Calculations on an antimony–platinum defect pair (Sb_Si–Pt_Si) in diamond cubic silicon (charge state 0, total spin 1/2, point group approx. Cs) with r2SCAN on HSE06 geometries yield a combined contribution of all platinum atoms to the net spin magnetisation of 0.22 electrons, a combined contribution of all antimony atoms to the net spin magnetisation of 0.01 electrons and a combined contribution of all silicon atoms to the net spin magnetisation of 0.77 electrons.